First-principles data

Crystal & Space group & Theory & Result \\
\hline
RhAuIn$_4$ & #123 & r²SCAN-L & ΔE$_f$ -0.31 eV/atom \\
TiCoGe & Pnma & r2SCAN & density of states within about 0.4 eV of the Fermi energy 0.702 states/eV per atom \\